Computed values

With LDA, we obtain for CaPd2Si2 (space group I4/mmm) a theoretical energy gap of 0.00 eV. With HSE, we obtain for ScAlO3 (space group R32) (at p = 8 GPa) a theoretical energy gap of 6.45 eV.